With r2SCAN, we obtain for O₉Ta₂Zn₄(10-1) (C2/c) a surface formation energy of 0.95 J/m^2.
Calculations on N₉Na₂W₆ (P-62m) with r2SCAN yield an E_f of -0.56 eV atom⁻¹.